1. amorphous InGaZnO4 quenched at 270 K/ps, O atom (bonded to 1 Ga and 3 Zn at 1.97 to 2.03 Å), pristine structure from quench run 4: r2SCAN (remark: such values missed their lab check; a learned potential made the glass) electric quadrupole coupling constant C_Q of the O-17 nucleus -2.04 MHz, η (EFG) 0.59